[Boltzmann equation in r2SCAN+rVV10] PbCl2-type CaF2, temperature: 300: average lattice thermal conductivity at 300 K from the Boltzmann transport equation with r2SCAN = 3.19 W/mK [measured: CaF2 (phase not stated): thermal conductivity = 10 W/(m K) (undoped)]